Computed values

compound	symmetry	method	result	observed
ordered W0.5Mo0.5Se0.25S0.25Te1.5	Cm	rev-vdW-DF2	density 8.304 g/cm³; mean distance to the nearest neighbour 2.637 Å; lattice constant a 28.36 Å; lattice constant b 3.460 Å; lattice constant c 5.986 Å; β of the conventional cell 102.1 °	-
Fe2GeO4	Fd-3m	GGA-PBEsol	density 5.682 g/cm³; mean distance to the nearest neighbour 1.875 Å; lattice constant a 8.342 Å; mean distance from Ge to its 4 nearest neighbours 1.786 Å	density = 5.55 g/cm³ (spinel), a = 8.409 Å (spinel, natural brunogeierite)
GeHf$_{2}$SnSi$_{2}$N$_{8}$	Pm, monoclinic	GGA-PBEsol	density 6.176 g/cm³; mean distance to the nearest neighbour 1.846 Å; lattice constant a 8.208 Å; lattice constant b 3.178 Å; lattice constant c 8.251 Å; β of the conventional cell 116.5 °	-
In$_{4}$GaP$_{2}$As$_{3}$	Imm2, orthorhombic	GGA-PBEsol	density 5.237 g/cm³; mean distance to the nearest neighbour 2.504 Å; lattice constant a 4.185 Å; lattice constant b 20.91 Å; lattice constant c 5.911 Å; mean distance from Ga to its 4 nearest neighbours 2.433 Å	-